DFT results

When V6Mn4CoPd (I4/mmm) is calculated with r2SCAN (remark: doubtful: the reference from which the result counts may be unsound), the mixing enthalpy with respect to P4/mmm V₃Mn₂Co and P4/mmm V₃Mn₂Pd is -24.73 meV/atom.